DFT results

Within RPBE on rescaled r²SCAN geometries, a freestanding 0.62-nm-thick (110)-oriented thin film of cobalt monosilicide (CoSi) in P213 (T = 300 K, J ∥ [1-10], thickness 12 atomic layers, Si outermost on both faces, cuts 0.58 Å above the Co/Si layer beneath) (remark: not checked against measurements; functionals differ widely on its moments) is found to have a ballistic conductance per unit width for a Fermi level shift of -0.2 eV of 2.27 G₀/nm, a ballistic conductance per unit width for a Fermi level shift of -0.1 eV of 2.44 G₀/nm, a ballistic conductance per unit width for a Fermi level shift of +0.1 eV of 2.38 G₀/nm and a ballistic conductance per unit width for a Fermi level shift of +0.2 eV of 2.92 G₀/nm.
Within LAK, Pt5CdAs in P4/mmm (r2SCAN structure) is found to have a specific Sharvin conductance, (001) plane of 0.431 ×10¹⁵ S/m², a specific Sharvin conductance, (100) plane of 0.473 ×10¹⁵ S/m², a specific Sharvin conductance, (110) plane of 0.474 ×10¹⁵ S/m², a specific Sharvin conductance, (101) plane of 0.480 ×10¹⁵ S/m² and a specific Sharvin conductance, (111) plane of 0.481 ×10¹⁵ S/m².
Within RPBE + defect scattering theory, Si vacancy in Ta2Si in I4/mcm (remark: not checked against measurements; spin-orbit coupling would change it) is found to have a direction-averaged residual resistivity per atomic percent in the dilute limit of 29.7 μΩ cm per at.%.
Within LAK on r²SCAN geometries, an O atom (bonded to 1 In and 2 Ga; 2.76 Å from the defect) at an O vacancy holding one H (charge -1; as H on metal; the missing O was bonded to 1 Ga and 3 Zn; nearest metals Ga at 1.7 Å, Zn at 1.8 Å, Zn at 2.1 Å, Ga at 3.7 Å and In at 3.7 Å) in underdense amorphous InGaZnO4 of density 4.75 g/cm³ (remark: such values missed their lab check; a learned potential made the glass; it may ionize in a larger cell; metals trap two of the electrons, and in HSE06 such forms are almost never as stable as charge +1) is found to have an oxygen-17 quadrupolar coupling C_Q of 4.07 MHz.
layered hexagonal GaN alloyed with Y (8.33% of the cation sublattice), flat layers imposed (pinned to the wurtzite polymorph's (0001) surface mesh, biaxial in-plane strain of +1%, cation disorder from a single Ga44Y4N48 SQS) was studied in r²SCAN+rVV10, where its volume per cation equals 23.00 Å^3, its c/a ratio equals 1.528 and its (σxx + σyy)/2 with z along the plane normal, tensile positive equals -12.2 GPa.
Within PBEsol (partly with r²SCAN force constants) + T-matrix and Boltzmann transport, a chlorine-for-oxygen substitution (ClO) in beta-gallium(III) oxide (orientation-averaged, 1×10²⁰ cm⁻³ defects in the +1 charge state, three-coordinate oxygen site bonded to two octahedral gallium atoms, without scattering by free carriers) (remark: the same calculation in r2SCAN missed its lab check on dopants that give free carriers; the defect's scattering is probably a little low) is found to have a κ_lat at 300 K with boundary scattering (L = 20 nm) of 5.26 W m⁻¹ K⁻¹, a κ_lat at 300 K with boundary scattering (L = 100 nm) of 8.37 W m⁻¹ K⁻¹ and a κ_lat at 300 K with boundary scattering (L = 1000 nm) of 12.6 W m⁻¹ K⁻¹.
Within LDA, TiO2 (rutile phase, 8-f.u. supercell, 5 Ti replaced with Ge) (one quasi-random cell, stress-free, space group Immm, the ideal rutile cell's axes a ≤ b, single domain at 0 K and fixed strain) (remark: the same calculation in r2SCAN+rVV10 missed its lab check; undoped rutile TiO2 comes out much too soft) is found to have a Tr(ε_static)/3 of 33.4, an εa(0) of 38.2, a b-axis static dielectric constant of 38.2 and a static dielectric constant along c of 23.8.
a single Ru adatom on two layers of pseudomorphic Ni on Cu(111) was studied in transition-state theory on r²SCAN+rVV10 with PBEsol's prefactor (remark: not checked against measurements; the added element's arrangement is assumed; only a scale, as the barrier is under 3 kT), where its k_hop per path along the easiest direction (T = 250 °C) equals 2.9e+11 s⁻¹ and its k_hop per path along the easiest direction (T = 400 °C) equals 4.8e+11 s⁻¹.
Within HSE, a lead-for-silicon substitution (PbSi) in alpha-quartz silica in P3221 (net spin moment: 1 μB for charge -1, 0 μB for charge -2) is found to have a trap level Et − Ev (−/2−) of 4.98 eV and a trap depth Ec − Et (−/2−) of 2.84 eV.
Within r²SCAN+rVV10, the band of the symmetric C-H stretch of CH3 bonded to C (one mode per cell) at the reacting site after the step Si-H* + Hf(NEtMe)4 → Si-NEtMe* + HfH(NEtMe)3 on Si(100)-(2×1), with one H on each dimer atom (1.2 nm² cell) (remark: the product may have lower forms) is found to have an average bond length for the stretching mode of 1.093 angstrom and a Cartesian IFC between the bonded atoms in the bond direction of 29.9 eV/Å².
the gas-phase dissociative electron attachment e⁻ + PH2(SiMe3) → PH2⁻ + SiMe3 was studied in B2GP-PLYP-D3(BJ)//ωB97X-D3(BJ) (remark: not checked against measurements), where its thermochemical onset at 0 K equals 2.06 eV.
An In atom (neighbours O at 2.15, 2.17, 2.19 and 2.24 Å; H at 1.80 Å; nearest metal Zn at 2.96 Å; 1.8 Å from the defect) at interstitial H (charge -1; as H on metal; nearest metals In at 1.8 Å, Zn at 2.3 Å, Zn at 2.7 Å, Zn at 2.9 Å and Zn at 3.0 Å) in amorphous In-Zn oxide (In:Zn = 1:1) was studied in HSE06 ΔSCF on r²SCAN geometries (remark: not checked against measurements; a learned potential made the glass; usually not the lowest form at this charge; includes a lasting rearrangement of the glass; without the cell's charged background, about 0.2 eV higher per unit of positive charge), where its XPS chemical shift ΔEb of the In 3d level relative to its mean in the defect-free film equals -0.35 eV.